An ordered monolayer of the phosphonic acid C12H11O3P (R-PO(OH)2 → RPO3H* + ½ H2, R = biphenyl-4-yl) on pristine (111) facet of Rh (coverage 4.02 molecules nm⁻², 2 per surface cell) was studied in rev-vdW-DF2 (remark: this kind of calculation missed its lab check; such changes were mostly too negative), where its work function change upon coating equals -1.69 eV.